Simulation summary

wurtzite-derived Zn3MoN4, neutral Mo monovacancy (V_Mo), Mo-rich; r2SCAN meta-GGA; change of net moment: 0.0 μB
orthorhombic cesium permanganate [Pnma, No. 62], neutral O monovacancy (V_O), 8d site (0.08, 0.02, 0.82), O-rich conditions; r2SCAN meta-GGA; change of net moment: 0.0 μB